optB88-vdW gives Bi on the Sb site (BiSb) in NbSiSb (P4/nmm) (1 in 8) an electronic density of states near the Fermi level (within about 0.4 eV) of 0.242 states/eV per atom.

HSEsol predicts that a neutral W vacancy (next to 2 Ti and 6 W) in Ti3W5 (C2/m) (24-atom cell) has an electronic density of states near the Fermi level (within about 0.4 eV) of 0.740 states/eV per atom.

DFT-r2SCAN gives MgPt₉Al₂ (P4/mmm) an electronic density of states near the Fermi level (within about 0.4 eV) of 0.623 states/eV per atom.

DFT-r2SCAN gives a neutral Al-on-Ni antisite (next to 3 Al, 3 Ni and 6 Pt) in Pt4Ni3Al2 (C2/m) (36-atom cell) an electronic density of states near the Fermi level (within about 0.4 eV) of 0.850 states/eV per atom.